Calculated properties

We ran BEEF-vdW on a (100)-oriented surface of La-Cu compound La3Cu (No. 62) (10.5-Å-thick slab) and found that its WF is 3.15 eV.

We ran HSE06 on the (001) surface of FeZn2 (Cmcm) (10.5 Å film) and found that its WF is 4.56 eV.

We ran GAM on a (100)-oriented surface of Fe-Pd-Al compound Fe2Pd8Al (No. 12) (13.2-Å-thick slab) and found that its WF is 4.16 eV.

We ran r2SCAN+SOC on a (110)-oriented surface of Mg-Pt-In compound MgPtIn (No. 216) (13.4-Å-thick slab) and found that its WF is 4.04 eV.

When the (100) surface of LaRuCoB2 (I-4m2) (11.3 Å film) is calculated with HISS+SOC, the WF is 4.04 eV.

We ran HSE06 on the (100) surface of RhAl8 (I4/mmm) (8.4 Å film) and found that its WF is 3.97 eV.

We ran r2SCAN on the (010) surface of Ca4AuSnN2 (Amm2) (8.7 Å film) and found that its WF is 3.03 eV.

When a thin film exposing the (100) face of Ti-Pd-Ni-Au compound TiPdNiAu (ca. 8 Å thick, outermost gold exchanged for cadmium) is calculated with LDA, the WF is 4.57 eV.

We ran r2SCAN on the (10-10) surface of LaNiIn (P-62m) (12.8 Å film) and found that its WF is 2.73 eV.

When a (001)-oriented surface of yttrium iron carbide Y2FeC2 (No. 12) (11.3-Å-thick slab) is calculated with PBEsol, the WF is 2.47 eV.

When a (100) film of Y2NBi (about 11 Å thick (on the ordered crystal's own axes), with Al for the outermost Y) is calculated with PBEsol, the WF is 3.76 eV.

When a (010)-oriented surface of Pt-Sn compound Pt5Sn (No. 65) (11.9-Å-thick slab) is calculated with TM, the WF is 5.39 eV.